At the ωB97M-V/C-PCM//B3LYP-D4 level, the aqueous reaction Si(OH)3-N(SiH3)2 + HF + CH3COOH (Si–N cleavage, silicon nitride cluster model) (with 3 extra waters treated explicitly, 1 mol L⁻¹ preassembled etchant, via an associative path other than the lowest path identified) (remark: this method missed its lab check; ωB97M-V's Si-N barriers are far below those from measured etch rates) shows an activation free energy at 25 °C (largest rise from the reactants or any earlier minimum) of 66.2 kJ/mol. At the ωB97M-V/C-PCM//B3LYP-D4 level, Si–O bond cleavage in SiF3-OSiH3 (a cluster model of SiO2) by H2F3⁻ in aqueous solution (explicit solvation by 3 further H2O, 1 mol dm⁻³ etchant, associative mechanism as an alternative to the lowest route found) (remark: this method missed its lab check) shows an activation free energy at 25 °C (largest rise from the reactants or any earlier minimum) of 34.3 kJ/mol. According to PBE0-D3(BJ)/SMD//B3LYP-D4, the aqueous cleavage of the Si-Si bond of SiF2-Si on an edge of a ten-atom cage cut from silicon and capped with H, as on a (100) face (a cluster model of silicon) by water (3 further explicit waters, in pure water, associative path) (remark: this method missed its lab check) has an activation free energy at 25 °C (largest rise from the reactants or any earlier minimum) of 56.6 kJ/mol and a log10 of the Eyring rate constant per bond (s⁻¹) in pure water at 25 °C of 2.9. According to ωB97M-V/SMD//B3LYP-D4, the cleavage of the Si–N bond in the silicon nitride model cluster Si(OH)3-N(SiH3)2 by aqueous HF2⁻ in the presence of NH4⁺ (associative route in 1 M pre-associated etchant with 3 extra explicit solvent waters) (remark: this method missed its lab check; ωB97M-V's Si-N barriers are far below those from measured etch rates) has an activation free energy at 25 °C (largest rise from the reactants or any earlier minimum) of 62.6 kJ/mol and a log10(k_Eyring/s⁻¹) per bond at 25 °C with 1 mol/L pre-associated etchant of 1.8. At the DLPNO-CCSD(T)/CBS//B3LYP-D4 plus ωB97M-V/SMD solvation level, Si–Si bond scission by NH2O⁻ in water for the silicon model cluster SiH2(SiH3)–SiH3 (3 additional explicit water molecules, 1 M etchant, associative mechanism) (remark: this method missed its lab check) shows an activation free energy at 25 °C (largest rise from the reactants or any earlier minimum) of 73.2 kJ/mol and a log10 k (Eyring, per bond, k in s⁻¹, 25 °C, 1 M etchant) of 0.0. According to LC-ωPBE-D3(BJ)/SMD//B3LYP-D4, the Si-O hydrolysis step in acidic wet etching of SiO2 (modeled by the Si(OH)F2-OSiH3 cluster) with aqueous H3O⁺ (3 additional explicit water molecules, 1 M etchant, associative mechanism) (remark: this method missed its lab check; probably too high, as the hydronium must stay beside the bond) has an activation free energy at 25 °C (largest rise from the reactants or any earlier minimum) of 73.9 kJ/mol and a log10 k (Eyring, per bond, k in s⁻¹, 25 °C, 1 M etchant) of -0.2. At the ωB97M-V/C-PCM//B3LYP-D4 level, the wet-etch step in which aqueous OH⁻ cleaves the SiC or SiCO model cluster Si(OH)3-CH2SiH3 at the Si-C bond (no further explicit waters, etchant at 1 mol/L, associative path) (remark: this method missed its lab check; with so few waters the separated reactants lie too high, so the etchant seems too reactive) shows an activation free energy at 25 °C (largest rise from the reactants or any earlier minimum) of 69.7 kJ/mol and a log10 k (Eyring, per bond, k in s⁻¹, 25 °C, 1 M etchant) of 0.6. According to r²SCAN-D4/SMD//B3LYP-D4, the Si–C cleavage reaction Si(OH)3–CH3 + OH⁻ + N(CH3)4⁺ in water (cluster model of low-κ OSG) (associative route in 1 M pre-associated etchant with 3 extra explicit solvent waters) (remark: this method missed its lab check; B3LYP-D4 and ωB97M-V disagree, so the saddle may be misplaced) has an activation free energy at 25 °C (largest rise from the reactants or any earlier minimum) of 131.4 kJ/mol and a log10(k_Eyring/s⁻¹) per bond at 25 °C with 1 mol/L pre-associated etchant of -10.2. According to ωB97M-V/SMD//B3LYP-D4, the aqueous cleavage of the Ga-O bond of [Ga(OH)3-OSi(OH)3]⁻ (a cluster model of a silicate of Ga) by HF2⁻ (3 further explicit waters, etchant at 1 mol/L, an alternative to the lowest path found, a path on which the metal first binds the new group) (remark: this method missed its lab check; continuum solvation is poor at so high a charge; the metal has fewer neighbors than in many solids, so may react far more easily than its film; the metal may hold too few waters; ωB97M-V's barriers on metals are below measured ones; forms with a further bridge, which can be much lower, were left out) has an activation free energy at 25 °C (largest rise from the reactants or any earlier minimum) of 46.0 kJ/mol. At the PBE0-D3(BJ)/SMD//B3LYP-D4 level, the aqueous cleavage of the Si-O bond of SiF2-O in the ring SiF2O(SiH2O)4 (a cluster model of SiO2) by water (helped by H3PO4) (3 additional explicit water molecules, 1 M etchant, associative mechanism) (remark: this method missed its lab check) shows an activation free energy at 25 °C (largest rise from the reactants or any earlier minimum) of 57.6 kJ/mol and a log10 k (Eyring, per bond, k in s⁻¹, 25 °C, 1 M etchant) of 2.7. At the LC-ωPBE-D3(BJ)/SMD//B3LYP-D4 level, the aqueous cleavage of the B-O bond of B(OH)2-OSi(OH)3 (a cluster model of borosilicate glass) by HF with H3PO4 (associative route in 1 M pre-associated etchant with 3 extra explicit solvent waters) (remark: this method missed its lab check) shows an activation free energy at 25 °C (largest rise from the reactants or any earlier minimum) of 54.9 kJ/mol and a log10(k_Eyring/s⁻¹) per bond at 25 °C with 1 mol/L pre-associated etchant of 3.2. At the DLPNO-CCSD(T)/CBS//B3LYP-D4 plus ωB97M-V/SMD solvation level, Ga–As bond cleavage in Ga(OH)2(H2O)-AsH2 (a cluster model of GaAs) by OH⁻ in aqueous solution (3 further explicit waters, etchant at 1 mol/L, an alternative to the lowest path found, hydrolysis) (remark: this method missed its lab check; the metal has fewer neighbors than in many solids, so may react far more easily than its film; the metal may hold too few waters; ωB97M-V's barriers on metals are below measured ones) shows an activation free energy at 25 °C (largest rise from the reactants or any earlier minimum) of 122.2 kJ/mol. At the ωB97M-V/SMD//B3LYP-D4 level, the aqueous cleavage of the Si-Si bond of Si(OH)-Si at a corner of a ten-atom cage cut from silicon and capped with H, as on a (111) face (a cluster model of silicon) by HF (3 additional explicit water molecules, 1 M etchant, associative mechanism) (remark: this method missed its lab check; rough, as its top isn't a saddle) shows an activation free energy at 25 °C (largest rise from the reactants or any earlier minimum) of 86.8 kJ/mol, a log10 k (Eyring, per bond, k in s⁻¹, 25 °C, 1 M etchant) of -2.4 and a dilute-limit log k at 25 °C (k = second-order Eyring rate constant per bond in M⁻¹ s⁻¹) of -2.4. According to PBE0-D3(BJ)/SMD//B3LYP-D4, the aqueous-phase scission of the Si-O linkage by HF in the Si(CH3)3-OH cluster representing a low-κ SiCOH dielectric (microsolvated by 3 additional H2O, c(etchant) = 1 mol/L, direct path without an adduct) (remark: this method missed its lab check) has an activation free energy at 25 °C (largest rise from the reactants or any earlier minimum) of 100.5 kJ/mol and a log10 k (Eyring, per bond, k in s⁻¹, 25 °C, 1 M etchant) of -4.8. At the ωB97M-V/C-PCM//B3LYP-D4 level, Si–Si hydrolysis of Si(SiH3)2(OH)-SiH3 (silicon cluster model, aqueous, H3PO4-assisted) (microsolvated by 3 additional H2O, c(etchant) = 1 mol/L, direct path without an adduct) (remark: this method missed its lab check) shows an activation free energy at 25 °C (largest rise from the reactants or any earlier minimum) of 129.4 kJ/mol and a log10 k (Eyring, per bond, k in s⁻¹, 25 °C, 1 M etchant) of -9.9. According to ωB97M-V/SMD//B3LYP-D4, the aqueous cleavage of the Sc-O bond of Sc(OH)2(H2O)-OSc(OH)2(H2O) (a cluster model of Sc2O3) by F⁻ (3 further explicit waters, etchant at 1 mol/L, an alternative to the lowest path found, a path on which the metal first binds the new group) (remark: this method missed its lab check; the metal has fewer neighbors than in many solids, so may react far more easily than its film; the metal may hold too few waters; ωB97M-V's barriers on metals are below measured ones; forms with a further bridge, which can be much lower, were left out) has an activation free energy at 25 °C (largest rise from the reactants or any earlier minimum) of 52.0 kJ/mol.